| Formula | Symmetry | Method | Remark | E_form [eV per atom] |
|---|---|---|---|---|
| AgIn | Amm2 | PBEsol+D3(BJ) | doubtful: it includes the strain energy of another functional's geometry | 0.07 |